Computed values

| compound | space group | method | result |
|---|---|---|---|
| CdHgCl4 | P-4m2 | PBE+D3(BJ) | mean electron effective mass 0.30 electron masses |
| SnOS | P213 | DFT-PBEsol | volume 15.7 Å³ per atom |